r2SCAN meta-GGA run on Si16V9Zn2 (P1), distant dopant pair (remark: doubtful) finished: energy change ΔE on forming the pair from isolated defects = 0.198 eV
EV93 run on MnSn4Te5 (I4), (110) surface, 13.8 Å film (remark: not the ground state) finished: maximum local spin moment = 4.282 μ_B
HSE06 hybrid DFT run on AlIrMgTi (F-43m) finished: computed band gap = 1.65 eV
rev-vdW-DF2 run on La6NiSn2 (Fm-3m), Zn_Ni, 1 out of 4 finished: average DOS within approximately ±0.4 eV of the Fermi level = 0.991 states/eV per atom